GGA-PBEsol predicts that an AgCuIn4(100) slab in I422, no. 97 (13.5 Å thick film) has an electron work function of 4.1 eV.
GGA-PBEsol gives the (10-10) surface of Pt2Si in P-62m (22.5 Å film) an electron work function of 5.2 eV. As measured, Pt2Si (I4/mmm) has a work function of 5.6 eV.
GGA-PBEsol predicts that a tapiolite FeTa2O6(100) slab (9.6 Å thick film) has an electron work function of 5.3 eV.
GGA-PBEsol predicts that a vanadium-for-Zr substitution in a sheet of TiZrNTe2 (1 out of 7) (remark: doubtful) has an electron work function of 4.4 eV.